MACE-MPA-0 (machine-learned potential) run on fluorite-type SiO2 (space group Fm-3m) finished: E − E_rutile = 953.0 meV atom⁻¹
DFT (r2SCAN) run on GeO2 (space group I41/amd) (remark: doubtful: it includes the strain energy of another functional's geometry) finished: E − E_rutile = 83.38 meV atom⁻¹
rigid-ion Morse (force field) run on fluorite-type SnO2 finished: E − E_rutile = 312.0 meV atom⁻¹